Relaxed structures from a DFT study of an ordered monolayer of the phosphonic acid C6H2F5O3P (R-PO(OH)2 → RPO3H* + ½ H2, R = pentafluorophenyl) on bare Mo(110)

They can include metastable forms, forms that only their symmetry keeps from distorting, and reference structures, such as a clean host or a free molecule. Many lattices were held, and may come from another functional. Learned potentials proposed many of the starting structures, and made any amorphous part.

A slab (12 C, 10 F, 2 H, 28 Mo, 6 O and 2 P atoms), relaxed in rev-vdW-DF2 with the first 14 atoms held:
60
Lattice="-9.076 2.5671 0 -0.9076 -5.1342 0 0 0 36" pbc="T T F"
Mo -2.723 -3.851 1
Mo -9.076 -1.284 1
Mo -6.353 -1.284 1
Mo -3.63 -1.284 1
Mo -0.908 -1.284 1
Mo -7.261 1.283 1
Mo -4.538 1.284 1
Mo -7.261 -2.567 3.223
Mo -4.538 -2.567 3.223
Mo -1.815 -2.567 3.223
Mo -8.168 0 3.223
Mo -5.446 0 3.223
Mo -2.723 0 3.223
Mo 0 0 3.223
Mo -3.624 -1.293 5.446
Mo -2.721 -3.853 5.472
Mo -9.093 -1.262 5.457
Mo -6.356 -1.29 5.45
Mo -0.909 -1.272 5.461
Mo -7.264 1.297 5.453
Mo -4.516 1.264 5.454
Mo -7.265 -2.557 7.519
Mo -1.847 -2.541 7.62
Mo -8.168 0.026 7.63
Mo -5.444 -0.027 7.572
Mo -4.573 -2.608 7.661
Mo -9.949 -2.529 7.684
Mo -2.696 -0.028 7.668
O -4.907 -2.832 9.837
O -8.156 -0.132 9.834
O -5.406 0.095 9.843
O -9.722 -2.242 9.889
O -2.896 -0.038 9.892
O -1.682 -2.542 9.966
H -6.308 0.239 10.24
H -1.809 -1.595 10.256
P -9.417 -0.827 10.342
P -4.042 0.865 10.323
C -4.211 0.859 12.125
F -6.189 -2.125 12.161
C -9.334 -0.755 12.154
F -7.61 0.932 12.227
F -3.306 -1.356 12.325
F -1.052 0.146 12.347
C -5.693 -3.201 12.82
C -1.109 -4.114 12.936
C -3.815 -0.24 12.901
C -8.482 0.107 12.86
C -5.815 -3.191 14.205
C -8.486 0.18 14.25
C -1.131 -4.059 14.325
C -3.921 -0.25 14.288
F -6.379 -2.133 14.83
C -4.466 0.85 14.948
F -7.648 1.025 14.891
F -3.502 -1.321 14.995
C -9.351 -0.62 14.992
F -1.055 0.276 15.029
F -9.352 -0.556 16.33
F -4.582 0.849 16.283

A slab (12 C, 10 F, 2 H, 28 Mo, 6 O and 2 P atoms), relaxed in rev-vdW-DF2 with the first 14 atoms held:
60
Lattice="-9.076 2.5671 0 -0.9076 -5.1342 0 0 0 36" pbc="T T F"
Mo -2.723 -3.851 1
Mo -9.076 -1.284 1
Mo -6.353 -1.284 1
Mo -3.63 -1.284 1
Mo -0.908 -1.284 1
Mo -7.261 1.283 1
Mo -4.538 1.284 1
Mo -7.261 -2.567 3.223
Mo -4.538 -2.567 3.223
Mo -1.815 -2.567 3.223
Mo -8.168 0 3.223
Mo -5.446 0 3.223
Mo -2.723 0 3.223
Mo 0 0 3.223
Mo -5.466 -3.833 5.447
Mo -6.365 -1.273 5.447
Mo -3.625 -1.276 5.447
Mo -2.724 -3.859 5.453
Mo -9.074 -1.291 5.484
Mo -0.886 -1.303 5.455
Mo -7.259 1.279 5.464
Mo -2.705 -0.023 7.528
Mo -9.977 -2.558 7.629
Mo -4.544 -2.57 7.579
Mo -1.855 -2.562 7.637
Mo -5.432 0.011 7.629
Mo -7.253 -2.563 7.657
Mo -8.163 -0.007 7.681
O -5.013 0.093 9.764
O -4.585 -2.798 9.862
O -7.072 -2.728 9.907
O -1.938 -2.707 9.875
O -8.4 0.024 9.856
O -9.654 -2.236 10.079
H -3.644 -2.956 10.185
H -8.723 -2.628 10.182
P -5.91 -3.628 10.314
P -0.583 -3.211 10.375
F -3.894 -0.811 12.051
C -4.887 1.378 12.113
C -0.615 -3.055 12.184
F -2.378 -4.66 12.293
F -7.964 1.178 12.308
F -6.744 -1.583 12.417
C -4.39 0.231 12.752
C -1.532 -3.806 12.927
C -6.258 -2.731 12.947
C -8.878 0.386 12.914
C -4.378 0.107 14.138
C -1.626 -3.728 14.311
C -6.265 -2.839 14.332
C -8.958 0.491 14.301
F -3.888 -1.014 14.712
C -4.868 1.139 14.936
F -2.506 -4.496 14.989
C -0.793 -2.855 15.008
F -8.15 1.345 14.967
F -6.746 -1.831 15.093
F -0.868 -2.767 16.343
F -4.861 1.022 16.27

A slab (12 C, 10 F, 2 H, 28 Mo, 6 O and 2 P atoms), relaxed in rev-vdW-DF2 with the first 14 atoms held:
60
Lattice="-9.076 2.5671 0 -0.9076 -5.1342 0 0 0 36" pbc="T T F"
Mo -2.723 -3.851 1
Mo -9.076 -1.284 1
Mo -6.353 -1.284 1
Mo -3.63 -1.284 1
Mo -0.908 -1.284 1
Mo -7.261 1.283 1
Mo -4.538 1.284 1
Mo -7.261 -2.567 3.223
Mo -4.538 -2.567 3.223
Mo -1.815 -2.567 3.223
Mo -8.168 0 3.223
Mo -5.446 0 3.223
Mo -2.723 0 3.223
Mo 0 0 3.223
Mo -3.625 -1.293 5.447
Mo -2.721 -3.854 5.473
Mo -9.093 -1.264 5.456
Mo -6.356 -1.291 5.45
Mo -0.91 -1.274 5.462
Mo -7.263 1.296 5.451
Mo -4.516 1.264 5.455
Mo -7.264 -2.559 7.521
Mo -1.848 -2.543 7.623
Mo -8.168 0.022 7.626
Mo -5.445 -0.027 7.574
Mo -4.574 -2.608 7.662
Mo -9.95 -2.532 7.683
Mo -2.694 -0.031 7.667
O -4.907 -2.832 9.839
O -8.152 -0.139 9.831
O -5.399 0.092 9.842
O -9.719 -2.251 9.884
O -2.889 -0.035 9.887
O -1.677 -2.549 9.97
H -6.3 0.231 10.242
H -1.794 -1.601 10.257
P -9.411 -0.837 10.34
P -4.036 0.864 10.322
C -4.199 0.851 12.124
F -6.173 -2.131 12.176
C -9.322 -0.778 12.152
F -7.597 0.909 12.226
F -3.293 -1.365 12.308
F -1.033 0.116 12.344
C -5.676 -3.212 12.827
C -1.089 -4.145 12.933
C -3.798 -0.252 12.893
C -8.465 0.079 12.859
C -5.792 -3.21 14.212
C -8.456 0.138 14.25
C -1.101 -4.101 14.323
C -3.898 -0.269 14.28
F -6.351 -2.156 14.848
C -4.441 0.827 14.948
F -7.613 0.978 14.891
F -3.475 -1.345 14.979
C -9.316 -0.667 14.991
F -1.019 0.23 15.028
F -9.308 -0.616 16.329
F -4.556 0.817 16.283

A slab (12 C, 10 F, 2 H, 32 Mo, 6 O and 2 P atoms), relaxed in rev-vdW-DF2 with the first 16 atoms held:
64
Lattice="6.3532 5.1342 0 -4.538 5.1342 0 0 0 36" pbc="T T F"
Mo 0.908 1.284 1
Mo -2.723 3.851 1
Mo 0 3.851 1
Mo 2.723 3.851 1
Mo -0.908 6.418 1
Mo 1.815 6.418 1
Mo 4.538 6.418 1
Mo 0.908 8.985 1
Mo 0 0 3.223
Mo -0.908 2.567 3.223
Mo 1.815 2.567 3.223
Mo -1.815 5.134 3.223
Mo 0.908 5.134 3.223
Mo 3.63 5.134 3.223
Mo 0 7.701 3.223
Mo 2.723 7.701 3.223
Mo 2.738 3.839 5.444
Mo -0.011 3.859 5.45
Mo 0.912 1.28 5.461
Mo -2.714 3.841 5.451
Mo -0.912 6.424 5.461
Mo 1.8 6.425 5.466
Mo 4.515 6.434 5.462
Mo 0.925 8.985 5.464
Mo -4.495 5.115 7.533
Mo 0.897 5.137 7.545
Mo -0.937 2.553 7.617
Mo 1.783 2.591 7.56
Mo 3.621 5.127 7.56
Mo -1.776 5.134 7.686
Mo 0.014 7.682 7.68
Mo 2.677 7.732 7.718
O -0.84 2.022 9.854
O 1.721 2.569 9.934
O 3.786 5.21 9.882
O -1.639 5.4 9.862
O 2.944 7.551 9.864
O -0.324 7.693 9.885
H 0.788 2.235 10.145
H 4.223 4.368 10.205
P 4.125 6.734 10.338
P -1.506 6.835 10.338
F -3.309 5.215 12.125
F 2.033 5.476 12.092
C 4.091 6.697 12.143
C -1.504 6.787 12.151
F -0.242 2.836 12.422
F 0.241 8.425 12.423
C -2.397 5.938 12.82
C 3.015 6.081 12.801
C -1.304 2.185 12.955
C -0.645 7.547 12.956
C -2.419 5.818 14.206
C 2.902 6.061 14.186
C -1.397 2.179 14.345
C -0.652 7.45 14.346
F -3.301 4.991 14.808
F 1.857 5.445 14.779
C -1.535 6.575 14.976
C 3.879 6.681 14.966
F -0.455 2.792 15.093
F 0.198 8.196 15.083
F -1.543 6.467 16.312
F 3.78 6.673 16.302

A slab (12 C, 10 F, 2 H, 32 Mo, 6 O and 2 P atoms), relaxed in rev-vdW-DF2 with the first 16 atoms held:
64
Lattice="6.3532 5.1342 0 -4.538 5.1342 0 0 0 36" pbc="T T F"
Mo 0.908 1.284 1
Mo -2.723 3.851 1
Mo 0 3.851 1
Mo 2.723 3.851 1
Mo -0.908 6.418 1
Mo 1.815 6.418 1
Mo 4.538 6.418 1
Mo 0.908 8.985 1
Mo 0 0 3.223
Mo -0.908 2.567 3.223
Mo 1.815 2.567 3.223
Mo -1.815 5.134 3.223
Mo 0.908 5.134 3.223
Mo 3.63 5.134 3.223
Mo 0 7.701 3.223
Mo 2.723 7.701 3.223
Mo -2.736 3.862 5.437
Mo 0.92 1.274 5.457
Mo 0.013 3.838 5.453
Mo 2.718 3.862 5.462
Mo -0.913 6.433 5.471
Mo 1.817 6.412 5.457
Mo 4.552 6.407 5.462
Mo 0.89 8.986 5.462
Mo -0.876 2.551 7.517
Mo 2.706 7.689 7.539
Mo -1.805 5.102 7.567
Mo 0.906 5.117 7.598
Mo 3.665 5.167 7.649
Mo -0.042 7.764 7.601
Mo 1.802 2.554 7.718
Mo 1.816 10.265 7.674
O 3.088 6.533 9.521
O 0.772 5.406 9.849
O 1.656 2.252 9.893
O -1.775 5.05 9.925
O -4.264 5.138 9.894
H -0.805 5.322 10.114
H 1.504 8.733 10.241
P 1.769 6.465 10.313
O 0.999 7.855 10.286
P -3.048 5.949 10.356
F 3.836 7.87 11.946
C 2.186 6.149 12.044
F -0.979 7.145 12.131
C -3.039 5.947 12.171
F 0.527 4.438 12.376
F 5.795 4.727 12.447
C 3.189 6.913 12.655
C 1.539 5.2 12.848
C -1.967 6.548 12.842
C -4.009 5.339 12.977
C 3.546 6.75 13.989
C 1.882 5.018 14.187
C -1.843 6.544 14.226
C -3.908 5.316 14.366
F -1.832 2.375 14.536
C 2.889 5.792 14.762
F -0.788 7.14 14.821
F 1.224 4.109 14.938
C -2.823 5.92 14.998
F 1.491 9.843 15.104
F 3.214 5.625 16.051
F -2.723 5.903 16.334

A slab (12 C, 10 F, 2 H, 32 Mo, 6 O and 2 P atoms), relaxed in rev-vdW-DF2 with the first 16 atoms held:
64
Lattice="6.3532 5.1342 0 -4.538 5.1342 0 0 0 36" pbc="T T F"
Mo 0.908 1.284 1
Mo -2.723 3.851 1
Mo 0 3.851 1
Mo 2.723 3.851 1
Mo -0.908 6.418 1
Mo 1.815 6.418 1
Mo 4.538 6.418 1
Mo 0.908 8.985 1
Mo 0 0 3.223
Mo -0.908 2.567 3.223
Mo 1.815 2.567 3.223
Mo -1.815 5.134 3.223
Mo 0.908 5.134 3.223
Mo 3.63 5.134 3.223
Mo 0 7.701 3.223
Mo 2.723 7.701 3.223
Mo -2.729 3.861 5.434
Mo 0.93 1.273 5.454
Mo 0.005 3.839 5.453
Mo 2.734 3.853 5.465
Mo -0.913 6.433 5.471
Mo 1.806 6.419 5.459
Mo 4.541 6.414 5.456
Mo 0.889 8.986 5.466
Mo -0.902 2.558 7.511
Mo 0.883 5.097 7.55
Mo 2.713 7.677 7.541
Mo -0.006 0.012 7.608
Mo -1.806 5.099 7.624
Mo 3.647 5.156 7.644
Mo 1.831 2.523 7.687
Mo -0.03 7.789 7.695
O 2.966 6.442 9.523
O 1.484 2.279 9.84
O 0.142 0.124 9.938
O -1.82 5.113 9.928
O 0.801 5.209 9.925
O 0.779 7.787 9.957
H -0.205 5.217 10.11
P 1.618 6.552 10.26
H 1.706 9.482 10.265
P -2.996 5.991 10.356
F 2.792 4.244 11.794
F -0.684 1.975 12.024
C 1.996 6.484 12.027
C -3.054 6.11 12.161
F -0.874 5.163 12.517
F 1.317 8.748 12.469
C 2.551 5.317 12.576
C 0.38 1.594 12.767
C 1.812 7.56 12.905
C -1.998 5.746 13.004
C 2.875 5.212 13.925
C 0.323 1.835 14.135
C 2.143 7.484 14.256
F 3.391 4.065 14.418
C -2.027 5.986 14.376
F -0.763 2.422 14.683
C 2.669 6.301 14.772
C 1.397 1.466 14.946
F -0.976 5.646 15.149
F 1.97 8.553 15.062
F 2.993 6.215 16.071
F 1.357 1.704 16.265

A slab (12 C, 10 F, 2 H, 32 Mo, 6 O and 2 P atoms), relaxed in rev-vdW-DF2 with the first 16 atoms held:
64
Lattice="6.3532 5.1342 0 -4.538 5.1342 0 0 0 36" pbc="T T F"
Mo 0.908 1.284 1
Mo -2.723 3.851 1
Mo 0 3.851 1
Mo 2.723 3.851 1
Mo -0.908 6.418 1
Mo 1.815 6.418 1
Mo 4.538 6.418 1
Mo 0.908 8.985 1
Mo 0 0 3.223
Mo -0.908 2.567 3.223
Mo 1.815 2.567 3.223
Mo -1.815 5.134 3.223
Mo 0.908 5.134 3.223
Mo 3.63 5.134 3.223
Mo 0 7.701 3.223
Mo 2.723 7.701 3.223
Mo 1.814 6.433 5.441
Mo 4.54 6.4 5.445
Mo 0.925 1.282 5.461
Mo 0.004 3.847 5.456
Mo 2.729 3.844 5.467
Mo -2.726 3.861 5.468
Mo -0.921 6.413 5.463
Mo 0.903 8.992 5.456
Mo -0.937 2.524 7.532
Mo 0.884 5.12 7.553
Mo 3.567 5.149 7.593
Mo 0.031 7.741 7.644
Mo 2.726 7.701 7.551
Mo 1.878 2.551 7.671
Mo -4.493 5.113 7.655
Mo -1.822 5.178 7.66
O -0.283 4.91 9.521
O 0.453 7.861 9.81
O -0.885 2.493 9.875
O 1.595 3.15 9.939
O 6.042 5.151 9.894
H -0.615 1.498 10.042
H 2.776 4.183 10.101
O 3.564 4.847 10.051
P 0.176 3.634 10.242
P 4.977 4.136 10.361
F -2.218 4.724 11.652
C -0.001 3.912 12.014
F 1.342 6.902 12.202
C 0.595 9.187 12.162
F 4.472 6.341 12.344
C -1.198 4.462 12.498
F 2.178 3.082 12.601
C 1.03 8.045 12.85
C 4.867 5.187 12.94
C 0.991 3.628 12.961
C -1.392 4.741 13.846
C 1.174 8.036 14.236
C 0.817 3.897 14.316
C 5.002 5.202 14.323
F -2.559 5.273 14.275
C -0.378 4.458 14.763
F 1.604 6.92 14.866
F 4.751 6.327 15.025
C 0.886 9.18 14.979
F 1.805 3.632 15.194
F -0.553 4.729 16.064
F 1.035 9.177 16.311

A slab (12 C, 10 F, 2 H, 32 Mo, 6 O and 2 P atoms), relaxed in rev-vdW-DF2 with the first 16 atoms held:
64
Lattice="6.3532 5.1342 0 -4.538 5.1342 0 0 0 36" pbc="T T F"
Mo 0.908 1.284 1
Mo -2.723 3.851 1
Mo 0 3.851 1
Mo 2.723 3.851 1
Mo -0.908 6.418 1
Mo 1.815 6.418 1
Mo 4.538 6.418 1
Mo 0.908 8.985 1
Mo 0 0 3.223
Mo -0.908 2.567 3.223
Mo 1.815 2.567 3.223
Mo -1.815 5.134 3.223
Mo 0.908 5.134 3.223
Mo 3.63 5.134 3.223
Mo 0 7.701 3.223
Mo 2.723 7.701 3.223
Mo 1.812 6.434 5.444
Mo 4.54 6.402 5.442
Mo 0.921 1.288 5.464
Mo 2.727 3.841 5.468
Mo -2.729 3.857 5.466
Mo -0.004 3.854 5.456
Mo -0.926 6.42 5.461
Mo 0.912 8.978 5.457
Mo 0.937 5.179 7.53
Mo -0.882 2.581 7.551
Mo 3.628 5.135 7.551
Mo 2.784 7.687 7.592
Mo 1.785 10.23 7.645
Mo 1.822 2.523 7.66
Mo -1.878 5.149 7.67
Mo -0.046 7.724 7.656
O 0.292 2.792 9.515
O 5.904 4.973 9.814
O -1.592 4.548 9.931
O 0.887 5.208 9.875
O 0.314 7.684 9.891
H 0.616 6.204 10.041
O 2.793 7.987 10.05
H -2.773 3.517 10.097
P -0.172 4.066 10.237
P 1.38 8.696 10.36
F 2.216 2.974 11.653
C -0.005 3.777 12.007
F 5.003 5.913 12.217
C 1.222 8.767 12.161
F 1.892 6.479 12.325
C 1.188 3.219 12.494
F -2.19 4.597 12.586
C -1.008 4.043 12.949
C 5.316 4.765 12.856
C 1.49 7.626 12.93
C 1.367 2.914 13.838
C 5.163 4.76 14.242
F 2.53 2.378 14.27
C -0.85 3.745 14.3
C 1.349 7.598 14.312
C 0.34 3.174 14.747
F 4.72 5.867 14.879
F 1.603 6.467 15.004
C 0.914 8.745 14.975
F -1.849 3.994 15.171
F 0.499 2.872 16.044
F 0.755 8.735 16.306

A slab (32 Mo atoms), relaxed in rev-vdW-DF2 with the first 16 atoms held:
32
Lattice="6.3532 5.1342 0 -4.538 5.1342 0 0 0 36" pbc="T T F"
Mo 0.908 1.284 1
Mo -2.723 3.851 1
Mo 0 3.851 1
Mo 2.723 3.851 1
Mo -0.908 6.418 1
Mo 1.815 6.418 1
Mo 4.538 6.418 1
Mo 0.908 8.985 1
Mo 0 0 3.223
Mo -0.908 2.567 3.223
Mo 1.815 2.567 3.223
Mo -1.815 5.134 3.223
Mo 0.908 5.134 3.223
Mo 3.63 5.134 3.223
Mo 0 7.701 3.223
Mo 2.723 7.701 3.223
Mo 0.907 1.284 5.454
Mo -2.722 3.85 5.455
Mo 0 3.851 5.454
Mo 2.722 3.851 5.455
Mo -0.907 6.417 5.455
Mo 1.815 6.418 5.455
Mo 4.538 6.418 5.454
Mo 0.908 8.985 5.454
Mo -0.001 0.001 7.589
Mo -0.906 2.567 7.591
Mo 1.814 2.568 7.591
Mo -1.814 5.134 7.59
Mo 0.908 5.134 7.591
Mo 3.631 5.135 7.591
Mo 0 7.701 7.59
Mo 2.723 7.701 7.591

A slab (6 C, 5 F, 1 H, 20 Mo, 3 O and 1 P atoms), relaxed in rev-vdW-DF2 with the first 10 atoms held:
36
Lattice="-6.3532 2.5671 0 -0.9076 -5.1342 0 0 0 36" pbc="T T F"
Mo -2.723 -3.851 1
Mo -6.353 -1.284 1
Mo -3.63 -1.284 1
Mo -0.908 -1.284 1
Mo -4.538 1.284 1
Mo -4.538 -2.567 3.223
Mo -1.815 -2.567 3.223
Mo -5.446 0 3.223
Mo -2.723 0 3.223
Mo 0 0 3.223
Mo -0.893 -1.271 5.445
Mo -2.726 -3.85 5.458
Mo -6.339 -1.295 5.456
Mo -3.645 -1.294 5.451
Mo -4.546 1.295 5.454
Mo -1.766 -2.595 7.513
Mo -2.776 0.035 7.537
Mo -5.436 -0.006 7.61
Mo -4.572 -2.508 7.709
Mo -6.324 2.493 7.695
O -3.009 -2.624 9.425
O -1.519 0.009 9.422
P -2.515 -3.824 10.258
H -6.749 -0.903 10.268
O -1.127 -3.535 10.949
F -4.801 -2.013 11.334
C -2.713 1.058 11.652
C -4.635 -3.175 12.005
F -1.618 -0.995 12.175
C -2.574 -0.085 12.451
C -4.576 1.729 13.085
F -6.416 -2.496 13.428
C -3.411 -0.334 13.533
C -4.423 0.572 13.846
F -3.261 -1.456 14.27
F -5.231 0.342 14.891

A slab (6 C, 5 F, 1 H, 20 Mo, 3 O and 1 P atoms), relaxed in rev-vdW-DF2 with the first 10 atoms held:
36
Lattice="-6.3532 2.5671 0 -0.9076 -5.1342 0 0 0 36" pbc="T T F"
Mo -2.723 -3.851 1
Mo -6.353 -1.284 1
Mo -3.63 -1.284 1
Mo -0.908 -1.284 1
Mo -4.538 1.284 1
Mo -4.538 -2.567 3.223
Mo -1.815 -2.567 3.223
Mo -5.446 0 3.223
Mo -2.723 0 3.223
Mo 0 0 3.223
Mo -2.72 -3.863 5.434
Mo -4.544 1.292 5.447
Mo -6.37 -1.265 5.466
Mo -3.625 -1.289 5.456
Mo -0.902 -1.292 5.471
Mo -4.51 -2.532 7.546
Mo -5.37 0.033 7.612
Mo -2.726 0.015 7.572
Mo -0.037 -0.001 7.621
Mo -1.86 -2.599 7.682
O -5.837 1.319 9.466
O -1.713 -2.497 9.836
F -2.724 0.025 10.421
P -0.443 -1.949 10.467
H -5.485 -1.09 10.605
O -5.988 -0.514 11.236
C -1.903 0.171 11.494
C -0.866 -0.744 11.743
F -4.006 -2.967 11.983
C -3.045 -3.857 12.301
C -0.1 -0.516 12.898
F -5.448 1.22 13.244
C -2.254 -3.656 13.43
C -1.241 -4.563 13.736
F -2.46 -2.584 14.215
F -6.829 -1.798 14.825

A slab (6 C, 5 F, 1 H, 20 Mo, 3 O and 1 P atoms), relaxed in rev-vdW-DF2 with the first 10 atoms held:
36
Lattice="-6.3532 2.5671 0 -0.9076 -5.1342 0 0 0 36" pbc="T T F"
Mo -2.723 -3.851 1
Mo -6.353 -1.284 1
Mo -3.63 -1.284 1
Mo -0.908 -1.284 1
Mo -4.538 1.284 1
Mo -4.538 -2.567 3.223
Mo -1.815 -2.567 3.223
Mo -5.446 0 3.223
Mo -2.723 0 3.223
Mo 0 0 3.223
Mo -2.728 -3.843 5.446
Mo -6.351 -1.296 5.434
Mo -3.647 -1.265 5.469
Mo -0.901 -1.289 5.454
Mo -4.532 1.276 5.471
Mo -1.785 -2.532 7.547
Mo -0.91 -5.12 7.57
Mo -4.575 -2.567 7.62
Mo -2.645 0.034 7.611
Mo -5.49 -0.033 7.685
O -4.019 -3.815 9.464
O -5.339 0.067 9.84
F -7.242 -2.53 10.447
P -4.065 0.613 10.466
H -2.743 -1.089 10.591
O -3.252 -0.522 11.226
C -6.413 -2.397 11.515
C -5.383 -3.322 11.753
F -1.234 -2.957 12.026
C -6.632 -1.292 12.33
C -4.607 -3.108 12.904
F -3.606 -3.948 13.238
C -5.83 -1.104 13.454
C -4.824 -2.023 13.75
F -6.016 -0.031 14.243
F -4.052 -1.84 14.836

A slab (6 C, 5 F, 1 H, 20 Mo, 3 O and 1 P atoms), relaxed in rev-vdW-DF2 with the first 10 atoms held:
36
Lattice="-6.3532 2.5671 0 -0.9076 -5.1342 0 0 0 36" pbc="T T F"
Mo -2.723 -3.851 1
Mo -6.353 -1.284 1
Mo -3.63 -1.284 1
Mo -0.908 -1.284 1
Mo -4.538 1.284 1
Mo -4.538 -2.567 3.223
Mo -1.815 -2.567 3.223
Mo -5.446 0 3.223
Mo -2.723 0 3.223
Mo 0 0 3.223
Mo -2.714 -3.864 5.446
Mo -6.358 -1.272 5.445
Mo -3.638 -1.282 5.453
Mo -0.892 -1.299 5.467
Mo -4.546 1.297 5.457
Mo -4.549 -2.56 7.558
Mo -1.833 -2.56 7.602
Mo -2.75 0.021 7.551
Mo -0.023 -0.026 7.636
Mo -5.377 -0.028 7.695
O -0.442 -0.198 9.853
O -5.451 0.137 9.871
O -1.651 -2.466 9.971
H -1.588 -3.442 10.191
P -6.64 0.938 10.356
C -0.288 -1.602 12.166
F -5.629 -1.206 12.289
F -1.385 0.534 12.298
C -0.821 -0.537 12.907
C -6.108 -0.102 12.906
C -0.799 -0.514 14.298
C -6.072 -0.098 14.297
F -2.217 -4.596 14.97
F -5.554 -1.148 14.969
C -6.593 0.986 15
F -6.567 0.999 16.34
